Computed values

According to PBEsol, cubic ordered NbMnRuAl$_{0.25}$Ga$_{0.75}$ (P$\bar{4}$3m) has a cell volume per atom of 13.7 Å^3/atom.
At the r2SCAN level, the (10$\bar{1}$0) surface plane of rhombohedral K$_2$MnGeF$_6$ (R$\bar{3}$) (film thickness 3.5 Å) shows an E$_{vac}$ − E$_{CBM}$ of 1.72 eV.
At the r2SCAN level, Mn substituting for Ta in TaSi2 (P3112) (1 in 9) shows a mean density of states in a window of roughly ±0.4 eV centred on E$_F$ of 0.286 states/eV per atom.
According to optB88-vdW, tetragonal PdZrAs$_2$ (P4/nmm) has a mean density of states in a window of roughly ±0.2 eV centred on E$_F$ of 0.584 states/eV per atom.
According to r2SCAN, the (101) surface of ZrMoN (P4/nmm) (11.8 Å film) has an average nearest-neighbor distance ⟨d$_{NN}$⟩ of 2.182 Å, a slab thickness between the outermost nuclei of 10.91 Å and a minimum interatomic distance of 2.075 Å.
At the LAK level, Al replacing In ($\mathrm{Al_{In}}$) (site 1 of 5) in monoclinic In$_5$GaP$_4$Sb$_2$ (Pm) (1 out of 10) (remark: doubtful: it includes the strain energy of another functional's geometry) shows a substitution energy of -0.19 eV.
At the r2SCAN level, Ru substituting for Al in rhombohedral LaAlO3 (R-3c) (7.14% Ru) shows a M$_{tot}$ per cell of 1 μ_B and a highest spin magnetic moment among all atomic sites of 0.643 μ_B.
According to HSE12, hexagonal Ti$_4$AlN$_3$ (P6$_3$/mmc) has a theoretical ε(lowest unoccupied) − ε(highest occupied) of 0.000 eV.
At the PBEsol level, the (11$\bar{2}$0) surface plane of rhombohedral Ti$_2$Ru$_4$PtAl$_3$ (R3m) (film thickness 8.5 Å) shows a mean density of states in a window of roughly ±0.2 eV centred on E$_F$ of 0.622 states/eV per atom.
At the HSE06 level, the (100) surface plane of tetragonal MgGa$_2$SiN$_4$ (I$\bar{4}$2m) (film thickness 11.4 Å) shows a theoretical smallest valence-to-conduction band gap at the same k-point of 1.072 eV.
According to r2SCAN, monoclinic Pt$_2$Ni$_2$Cu$_5$Al (C2) has a mean density of states in a window of roughly ±0.4 eV centred on E$_F$ of 0.512 states/eV per atom.
At the HSE06 level, the (110) surface plane of monoclinic CaZnP (C2/m) (film thickness 3.7 Å) (remark: doubtful: it includes the strain energy of another functional's geometry) shows a surface formation energy of 0.92 J/m2.
At the PBEsol level, orthorhombic Ru$_2$Co$_3$Ni$_9$Zn$_2$ (Fmm2) shows a mean density of states in a window of roughly ±0.4 eV centred on E$_F$ of 1.314 states/eV per atom, a spin polarization around the Fermi energy of -8.80 %, a highest spin magnetic moment among all atomic sites of 0.963 μ_B and an enthalpy of mixing ΔH$_{mix}$ from the P4/mmm end members RuNi$_6$Zn and RuCo$_6$Zn of 0.028 meV/atom.
At the r2SCAN level, the (10$\bar{1}$1) surface plane of rhombohedral Ag$_2$CuAl$_2$ (R$\bar{3}$m) (film thickness 7.4 Å) shows a mean density of states in a window of roughly ±0.2 eV centred on E$_F$ of 0.345 states/eV per atom.
According to SCAN, CaMgP2Se6 (R3) has a theoretical E$_g$ of 2.59 eV.
According to PBEsol, monoclinic Ni$_2$AuAgSn$_4$ (C2/m) has a compression modulus of 106 GPa.